According to r2SCAN+rVV10, Ag5 Au1 Te6 (C2/m) has a formation energy of -0.03 eV atom⁻¹.